Simulation summary

r2SCAN+U run on Ni₃CoO₆ [R3, No. 146] finished: magnetic moment = 0.30 μ_B/atom
Pollmann-Büttner model on r2SCAN+rVV10, with the ions' screening run on Na₂SnSe₃ [Cmc2₁, No. 36] finished: direct exciton binding energy including phonon screening = 0.0984 eV, direct-exciton radius r_exc including lattice polarization = 11.0 angstrom
r²SCAN run on LiCdTaS₄ [I4̄, No. 82] finished: magnetic moment = 0.00 μ_B/atom
r2SCAN, of the electrons alone, at long wavelengths run on LiPO₃ [Cc, No. 9] finished: double refraction = 0.041, index of refraction (n) = 1.457
r²SCAN run on Sc2NS [P63/mmc] finished: computed band gap = 0.00 eV
r²SCAN run on Rb2SnO3 [Cmc21] finished: electron band mass = 0.42 m_e
r2SCAN+rVV10 run on RbCl₃ [I4/mcm, No. 140] finished: E_f = -1.27 eV per atom
r²SCAN run on PtGeSe [Pmn2₁, No. 31] finished: magnetic moment = 0.00 μ_B/atom